formula & case & method & remark & switching barrier [meV per formula unit] & energy of the reversed state relative to the start, with the dopants left in place [meV per formula unit] & spontaneous polarization (half the charge switched along c) [μC/cm²] \\
\hline
Ca-doped polar orthorhombic Hf0.5Zr0.5O2 (Pca2₁) with Ca on 3.12% of cation sites and charge-compensating vacancies on 1.56% of O sites & uniform cation-plane-crossing switching path through Pbcm (oxygen crosses), (001) film, ε_biax = -1%, one quasirandom Zr16Hf15CaO63 cell & LDA & not checked against measurements & 145.2 & 0.6 & 65.8 \\